Computed values

At the DFT (LDA) level, ordered Sn$_{0.125}$Ge$_{0.75}$Si$_{0.125}$ (I-4) shows a volume of 23 Å³/atom.

At the DFT-PBEsol level, AlBPSb (P3m1) shows an isotropic aggregate V$_S$ of 3.781 km s⁻¹ and a θ$_D$ from the mean sound velocity of 465.4 K.

At the HSEsol level, Mg$_3$S$_5$Se$_2$Zn$_4$ (R3m) shows a volume of 21 Å³/atom.

According to PET-OMAD-S (machine-learned potential), IrPtSi (F-43m) has a bulk elastic modulus of 243 GPa.

At the DFT-HSE06 level, AlW$_4$ (I4/m) shows an electronic DOS in a window of about ±0.2 eV centered on the Fermi energy of 0.352 states/eV per atom.

At the MACE-MPA-0 (machine-learned potential) level, BiCd$_2$P$_3$Si$_2$ (C2) shows a formation energy from the elements of 0.0 eV per atom.

At the DFT-PBEsol level, AuRhS2 (R-3m) (remark: without LO-TO splitting) shows a top zone-centre optical mode of 443 cm⁻¹.

According to DFT-PBEsol, TiV2C2N (C2) (remark: doubtful: it relaxed to a cell whose proportions differ from the given one's by over 8%) has an electronic DOS in a window of about ±0.4 eV centered on the Fermi energy of 0.540 states/eV per atom, a highest Γ-point phonon frequency of the simulation cell of 728.7 cm⁻¹ and an E$_{mix}$ (ref. Ti$_3$C$_2$N and V$_3$C$_2$N, both Immm) of 11.54 meV per atom.

At the WC level, NbTaWZn (I4/mmm) (remark: doubtful: it includes the strain energy of another functional's geometry) shows an E$_{mix}$ (ref. Nb$_2$WZn and Ta$_2$WZn, both P4/mmm) of 0.116 meV per atom.

According to DFT-r2SCAN, MnO$_3$Sr$_2$ (Immm) (-1% [010] uniaxial strain) has a volume of 15 Å³/atom.

According to BEEF-vdW, MgAu2SnSSe3 (Cm) has a computed band gap of 0.3 eV.

At the DFT-HSE06 level, AgGe (Cmcm) shows an electronic DOS in a window of about ±0.2 eV centered on the Fermi energy of 0.343 states/eV per atom.